formula; system; functional; net Bader charge on the adsorbate [e]; work function change on adsorption [eV]; highest harmonic wavenumber of the adsorbate [cm-1]
TaCl5 adsorbed on Si-terminated TaSi2(10-12) precovered with 3.9 N(CH3)2 per nm²; 1.53 nm² cell; rev-vdW-DF2; -0.34; 0.98; 379